* baddeleyite-type hafnium dioxide, Pd(Hf) center, charge +1, spin 1/2, about C1 symmetry, nucleus: Hf with 7 O at 2.04 to 2.26 Å, 4.73 Å from the atom with the most spin: r²SCAN on HSE06 geometries (remark: hardly checked against measurements for such a metal; the isotropic part lacks core polarization) ¹⁷⁷Hf Fermi contact hyperfine interaction -0.27 MHz, dipolar ¹⁷⁷Hf hyperfine coupling constant T (A∥ = a_iso + 2T) 0.64 MHz